First-principles data

CH₃CH(CH₃)OH(ads) → CH₃C(CH₃)OH(ads) + H(ads) on Mo(110) at a CH₂CHCHCH₂ precoverage of 1.8 nm⁻² (1.12 nm² cell) was studied in rev-vdW-DF2 (remark: this method missed its lab check on clean surfaces' barriers; the layer has a lower arrangement that the search missed), where its activation energy from the adsorbed reactant equals 0.94 eV and its E_TS(covered) − E_TS(clean), both relative to the gas phase equals 0.28 eV.

Within optB88-vdW//rev-vdW-DF2, Ir(CF₃C(O)CC(CF₃)O)(CO)₂* → Ir(CO)₂* + CF₃C(O)CC(CF₃)O* on Ir(100) (remark: the same calculation in rev-vdW-DF2 missed its lab check) is found to have an activation energy from the adsorbed reactant of 0.17 eV.

Within optB88-vdW//rev-vdW-DF2, the reaction Ru(dmbd)(CO)3* → Ru(CO)3* + dmbd* on Ru(10-15) precovered with 5.9 O per nm² (1.69 nm² cell, dmbd: 2,3-dimethylbutadiene) (remark: the same calculation in rev-vdW-DF2 missed its lab check on clean surfaces' barriers; the layer rearranges into a higher form than its reference, and a lower one may exist; the search may have missed a lower arrangement of the layer; a lower path, on which other bonds change too, may exist; DFT didn't follow the whole path) is found to have an activation energy from the adsorbed reactant of 1.00 eV and an E_a,app (from the gas-phase reactant) of -2.13 eV.